DD-PBE0 on HSE06 geometries predicts that a hafnium monovacancy (V$_{\mathrm{Hf}}$) in monoclinic hafnium dioxide in P2$_{1}$/c (charge -3, spin 1/2, about C1 symmetry, nucleus: Hf with 7 O at 2.03 to 2.28 Å, 2.05 Å from the atom with the most spin) (remark: this charge is never the stable one) has a net spin on the atom (in its Voronoi cell) of -0.013 electrons. HSE06 gives a vacancy–lithium defect pair (V$_{\mathrm{Si}}$–Li$_{\mathrm{i}}$) in quartz (silicon dioxide) in P3$_{2}$21 (charge -2, spin 1/2, about C1 symmetry, nucleus: Si with 4 O at 1.61 to 1.62 Å, 4.21 Å from the atom with the most spin) (remark: HSE06, which gave the structure, may spread the hole too far) a net spin on the atom (in its Voronoi cell) of 0.001 electrons and a net p spin on the atom (in its PAW sphere) of 0.001 electrons. HSE06 predicts that an indium–zinc defect pair (In$_{\mathrm{Si}}$–Zn$_{\mathrm{Si}}$) in silicon (Si) (charge 0, spin 1/2, about Cs symmetry, nucleus: Si with 4 Si at 2.36 to 2.37 Å, 3.82 Å from the atom with the most spin, mean of 2 alike) (remark: the cell is far too small for this state) has a net spin on the atom (in its Voronoi cell) of 0.017 electrons, a net s spin on the atom (in its PAW sphere) of 0.001 electrons, a net p spin on the atom (in its PAW sphere) of 0.008 electrons and a net d spin on the atom (in its PAW sphere) of 0.001 electrons. HSE06 predicts that Co on Si's site in 4H-SiC in P63mc (4H polytype, charge -1, spin 2, on the hexagonal site of Si, about Cs symmetry, nucleus: Si with 4 C at 1.85 to 1.90 Å, 3.07 Å from the atom with the most spin, mean of 3 alike) (remark: the ground state is unsure) has a net spin on the atom (in its Voronoi cell) of 0.022 electrons, a net s spin on the atom (in its PAW sphere) of 0.002 electrons, a net p spin on the atom (in its PAW sphere) of 0.005 electrons and a net d spin on the atom (in its PAW sphere) of 0.007 electrons. DD-PBE0 on HSE06 geometries predicts that an aluminum–carbon defect pair (Al$_{\mathrm{Si}}$–C$_{\mathrm{N}}$) in β-silicon nitride (charge +1, spin 1/2, on the N site with 3 Si at a mean 1.73 Å, about C1 symmetry, nucleus: Si with 3 N at 1.71 to 1.73 Å and 1 C at 1.93 Å, 1.93 Å from the atom with the most spin, the higher in isotropic coupling's size of 2 such) has a net spin on the atom (in its Voronoi cell) of 0.002 electrons. PBEsol on HSE06 geometries predicts that oxygen on the nitrogen site (O$_{\mathrm{N}}$) in disilicon dinitride oxide (Si$_{2}$N$_{2}$O) in Cmc2$_{1}$ (charge 0, spin 1/2, about C1 symmetry, nucleus: Si with 1 O at 1.62 Å and 2 N at 1.75 Å, with the most spin) (remark: this charge is never the stable one) has a net spin on the atom (in its Voronoi cell) of 0.596 electrons. HSE06 predicts that a fluorine interstitial (F$_{\mathrm{i}}$) in IGZO (InGaZnO$_{4}$) in P2/m (Ga and Zn ordered in rows, charge +2, spin 3/2, about Cs symmetry, nucleus: F with 1 Ga at 1.92 Å and 2 Zn at 1.99 to 2.00 Å, part of the defect, 4.45 Å from the atom with the most spin) has a net spin on the atom (in its Voronoi cell) of 0.035 electrons, a net s spin on the atom (in its PAW sphere) of 0.001 electrons and a net p spin on the atom (in its PAW sphere) of 0.035 electrons. PBEsol on HSE06 geometries predicts that a hydrogen interstitial (H$_{\mathrm{i}}$) in rutile titania in P4$_{2}$/mnm (charge 0, spin 1/2, about C1 symmetry, nucleus: Ti with 6 O at 1.97 to 2.12 Å, with the most spin) has a net spin on the atom (in its Voronoi cell) of 0.386 electrons.